Simulation summary

Calculations on HfZr2Pt3Ga3 (space group Amm2) with r²SCAN yield an energy of formation of -1.06 eV/atom.
Calculations on Zn2Sb2O7 (space group C2/m) with PBEsol+D3(BJ) (remark: doubtful: it includes the strain energy of another functional's geometry) yield an energy of formation of -1.35 eV/atom.
With HSE, we obtain for Rh2CuAl4 (space group P4/mmm) (remark: doubtful: it includes the strain energy of another functional's geometry) an energy of formation of -0.79 eV/atom.
Calculations on Sr3InPO3 (space group P6_3/mmc) with GGA-PBEsol yield an energy of formation of -1.65 eV/atom.
Calculations on ordered MgAuAl0.75Ga0.25 (space group P-43m) with PET-OMAD-S (machine-learned potential) yield an energy of formation of -0.41 eV/atom.
Calculations on Zr2Cd (space group P6_3/mmc) with vdW-DF-cx yield an energy of formation of -0.03 eV/atom.
With GGA-PBEsol, we obtain for Ca2Pt2Sn (space group Immm) an energy of formation of -0.91 eV/atom.
Calculations on PbCl2F (space group I4/mmm) with vdW-DF3-opt2 (remark: doubtful: it includes the strain energy of another functional's geometry) yield an energy of formation of -1.32 eV/atom.
Calculations on Sr8PtAu (space group C2/m) with DFT-LDA (remark: doubtful: it includes the strain energy of another functional's geometry) yield an energy of formation of -0.33 eV/atom.
Calculations on FrGe2F5 (space group I4/mmm) with PET-MAD-S 1.6 (machine-learned potential) yield an energy of formation of -2.27 eV/atom.
With GGA-PBEsol, we obtain for TaW2VP4 (space group C2) an energy of formation of -0.75 eV/atom.
With DFT-LDA, we obtain for SrZn2 (space group P6/mmm) an energy of formation of -0.22 eV/atom.
With SevenNet-0 (machine-learned potential), we obtain for FeGa2 (space group Fddd) an energy of formation of -0.10 eV/atom.
With r²SCAN, we obtain for Ga3B2As5 (space group R3m) an energy of formation of -0.12 eV/atom.
With GGA-PBEsol, we obtain for ordered Hf0.5Zr0.5Hg (space group P4mm) an energy of formation of -0.15 eV/atom.
With GGA-PBEsol, we obtain for Mg4RhPd (space group P4/mmm) an energy of formation of -0.43 eV/atom.